{"formula": "Cs3Ta3O12B2", "sg": "P31m, No. 157", "xc": "r²SCAN", "high-frequency dielectric constant ε∞": 4.10, "lowest zone-center optical phonon frequency [cm^-1]": 81, "maximum zone-center phonon frequency with LO-TO splitting [cm^-1]": 1305, "mean wavenumber of the polar vibrational modes [cm^-1]": 207}
{"formula": "NaOH", "sg": "P4/nmm, No. 129", "xc": "r²SCAN+rVV10", "net spin moment [μ_B/atom]": 0.00}
{"formula": "NaBeP", "sg": "P63/mmc", "xc": "r²SCAN+rVV10", "εs": 10.1}
{"formula": "Cu4BaRaAs4", "sg": "Cmmm, No. 65", "case": "wavelength: 633, thickness: 10", "xc": "PBEsol", "minimum ħω_p over polarizations [eV]": 3.46, "median-to-maximum ratio of the plasma frequencies along the three principal axes": 1, "optical transmission window width above the lowest-energy plasmon [eV]": 0.00, "reflectivity at 633 nm [%]": 37, "plasmonic figure of merit −ε′/ε″ at 633 nm": 0.00, "L*": 66}